Calculated properties

formula, space group, case, method, remark, result
NiAs-type IrSn, -, -, r2SCAN meta-GGA, -, density of electronic states g(E) within roughly 0.4 eV on either side of the Fermi level 0.394 states/eV per atom
La2Rh2Au(100), P4/mbm, thickness t = 7.4 Å, N12, -, density of electronic states g(E) within roughly 0.2 eV on either side of the Fermi level 0.656 states/eV per atom
La3GeS2(001), Immm, thickness t = 12.5 Å, rMS-RPBEl, -, density of electronic states g(E) within roughly 0.2 eV on either side of the Fermi level 0.347 states/eV per atom
Ag3AsSe4, P-43m, "chlorine incorporated on the selenium sublattice (Cl_Se), 1 out of 16", r2SCAN meta-GGA, -, lattice parameter along the a axis 5.939 Å; mean dopant–neighbour distance over the 4 closest atoms 2.804 Å; per-atom volume change ΔV/V_0 0.035 %
MnCr2SnO6, R3, "iron incorporated on the manganese sublattice (Fe_Mn), 1 out of 4", r2SCAN+rVV10, -, net magnetic moment of the simulation cell (spin only) 5 μ_B; largest atomic spin magnetic moment 4.248 μ_B
Ba3Ga2Al3, P6_3/mmc, "potassium incorporated on the barium sublattice (K_Ba) (14-fold site), 1 out of 12", r2SCAN meta-GGA, -, density of electronic states g(E) within roughly 0.4 eV on either side of the Fermi level 0.426 states/eV per atom
ThTlAuSeS2, Cmcm, -, DFT (PBEsol), -, mean atomic volume 25.7 A^3/atom
VPd3, P63/mmc, "(0001) surface, 6.6 Å film", DFT (PBEsol), -, work function Φ 5.09 eV
La2TiIr4Ge3, C222, "manganese incorporated on the iridium sublattice (Mn_Ir) (site 1 of 3), 1 out of 12", DFT (PBEsol), -, density of electronic states g(E) within roughly 0.4 eV on either side of the Fermi level 0.699 states/eV per atom; degree of spin polarisation around E_F -4.68 %; net magnetic moment of the simulation cell (spin only) 2.181 μ_B; largest atomic spin magnetic moment 2.464 μ_B
Y5AsSb4, I4/mmm, "(100) surface, 8.6 Å film", r2SCAN meta-GGA, -, density of electronic states g(E) within roughly 0.2 eV on either side of the Fermi level 0.153 states/eV per atom
AsO2, Pnma, "freestanding sheet, 2 ML", rev-vdW-DF2, -, cleavage energy E_cl 0.86 J/m^2
wolframite-type MgWO4, -, "antimony incorporated on the tungsten sublattice (Sb_W), 1 out of 4", vdW-DF-cx, doubtful: it includes the strain energy of another functional's geometry, energy of substitution 6.44 eV
Ir4Bi4Te3S, R3, -, r2SCAN meta-GGA, -, mean atomic volume 22.8 A^3/atom
NbSi, P213, "V substituting for Nb, 1 in 16", WC, doubtful: it includes the strain energy of another functional's geometry, energy of substitution 0.23 eV
FeWO4Cl, P4/nmm, "sheet, 2 layers", vdW-DF-cx, not the ground state, electron effective mass m* 1.20 mₑ
Co8Pt3(100), C2/m, thickness t = 11.7 Å, r2SCAN+rVV10, -, net magnetic moment μ 1.54 μB/atom
YMn2PN(100), Cmcm, thickness t = 5.4 Å, DFT (PBEsol), -, work function Φ 3.90 eV
Ca2AgO6I, R3, "palladium incorporated on the silver sublattice (Pd_Ag), 1 out of 4", EV93, -, net magnetic moment of the simulation cell (spin only) 0.999 μ_B; largest atomic spin magnetic moment 0.736 μ_B
M-YTaO4, C2/c, "carbon incorporated on the oxygen sublattice (C_O) (3-fold site), 6.25% C doping", DFT (PBEsol), -, net magnetic moment of the simulation cell (spin only) 2 μ_B; largest atomic spin magnetic moment 0.948 μ_B
WAlO4, C2/m, -, LMBJ, -, computed widest band gap in the vicinity of the Fermi level 1.913 eV; computed ε(lowest unoccupied) − ε(highest occupied) 1.913 eV
CdZn4S2Te3, Cm, -, DFT (PBEsol), without LO-TO splitting, highest optical phonon frequency at Γ 311 cm^-1
Mg6In2N, Fm-3m, -, r2SCAN meta-GGA, -, density of electronic states g(E) within roughly 0.4 eV on either side of the Fermi level 0.386 states/eV per atom
MnB, Cmcm, "Cu substituting for Mn, 1 in 12", AM05, -, density of electronic states g(E) within roughly 0.4 eV on either side of the Fermi level 0.664 states/eV per atom; degree of spin polarisation around E_F 19.61 %; net magnetic moment of the simulation cell (spin only) 17.72 μ_B; largest atomic spin magnetic moment 1.765 μ_B
Rb4HCl2Br, P2/m, "neutral Rb vacancy (next to 2 Br, 3 Cl and 1 H), 32-atom cell", TASK, -, net magnetic moment of the simulation cell (spin only) 1 μ_B
VCo3, Pm-3m, "Pt substituting for V, 1 in 8", r2SCAN meta-GGA, -, energy of substitution 2.24 eV
Y2CoPdC, P4/mmm, "cadmium incorporated on the palladium sublattice (Cd_Pd), 1 out of 6", r2SCAN meta-GGA, -, energy of substitution 0.88 eV
Ti5NbIr6, Immm, "neutral titanium monovacancy (V_Ti) (next to 8 Ir, 2 Nb and 2 Ti), 24-atom supercell, elemental reference states", DFT (PBEsol), -, E_f 3.48 eV
Sc4Pt2AgZn(11-20), R-3m, thickness t = 7.0 Å, r2SCAN meta-GGA, -, surface energy per unit area 1.28 J/m^2
ScTaRuFe, F-43m, -, DFT (PBEsol), -, lowest optical phonon frequency at Γ (imaginary shown as negative) 173.7 cm^-1
RuNiCu2, R3m, "(11-20) surface, 3.9 Å film", SevenNet-0 (machine-learned potential), -, surface energy per unit area 1.89 J/m^2
Pb5Sn2Se2Te5, Cm, "bismuth incorporated on the lead sublattice (Bi_Pb) (site 2 of 5), 1 out of 15", HSE06 hybrid DFT, -, energy of substitution 1.18 eV
Ta2Nb4CN5, Pmm2, "Sb substituting for Ta (next to 6 N), 1 in 8", r2SCAN+SOC, doubtful: it includes the strain energy of another functional's geometry, energy of substitution 6.09 eV